(001)-oriented BaY₂S₄ surface (Pnma, orthorhombic), S termination above BaS by r2SCAN+rVV10 => outer atoms move out from slab middle (S) -0.10 Å